Computed values

[DFT-r2SCAN] Mn3ScCr2O9 (space group P63cm): formation energy = -2.44 eV/atom
[DFT-r2SCAN] Mo7O(P2O7)6 (space group Cm): formation energy = -2.19 eV/atom
[DFT-r2SCAN] V2Be3B (space group P63/mmc): formation energy = -0.35 eV/atom
[DFT-HSE06] AcSiO2N (space group Cmc21): formation energy = -2.62 eV/atom
[DFT-r2SCAN] NdMnNiGe2 (space group I-4m2): formation energy = -0.66 eV/atom
[DFT-r2SCAN] Mn4FeGeSb2 (space group C2221): formation energy = -0.01 eV/atom
[DFT-PBE] CuBS2 (space group Pna21): formation energy = -0.35 eV/atom
[r2SCAN+U] Ba3MnRu2O9 (space group P-3m1): formation energy = -2.27 eV/atom
[DFT-r2SCAN] LuScOs2 (space group Fm-3m): formation energy = -0.26 eV/atom
[DFT-PBE] KMn2F7 (space group P-1): formation energy = -2.56 eV/atom
[DFT-r2SCAN] GdTiTaO6 (space group P312): formation energy = -3.42 eV/atom
[DFT-r2SCAN] Li2MgPb5 (space group C2/m): formation energy = -0.13 eV/atom
[r2SCAN+U] Ba2Ce2Th3O11 (space group R-3m): formation energy = -3.82 eV/atom
[r2SCAN+U] FeSc2GaO6 (space group P-6m2): formation energy = -2.92 eV/atom
[HSE06+D3] BiSeI (space group P3m1): formation energy = -0.45 eV/atom; vs expt.: BiSeI (Pnma): formation enthalpy -27.2 kcal/mol (vapour pressure measurement)
[r2SCAN+rVV10] Ba6PbSn2 (space group P-62m): formation energy = -0.74 eV/atom